Within ωB97X-D3(BJ), gaseous In(CH2SiMe3)Cl2⁻ (doublet, anion of: dichloro(trimethylsilylmethyl)indium) is found to have a Hirshfeld spin population per Cl atom of 0.07.
gaseous HfPhCl3⁻ (doublet, anion of: trichloro(phenyl)hafnium) was studied in ωB97X-D3(BJ), where its Hirshfeld spin population per Cl atom equals 0.04.
Within ωB97X-D3(BJ), gaseous Al(CH2Ph)Cl2⁻ (doublet, anion of: (benzyl)dichloroaluminium) is found to have a Hirshfeld spin population per Cl atom of 0.07.
Within ωB97X-D3(BJ), gaseous ZrH2Cl2⁺ (doublet, rearranged, cation of: dichlorodihydridozirconium) is found to have a Hirshfeld spin population per Cl atom of 0.02.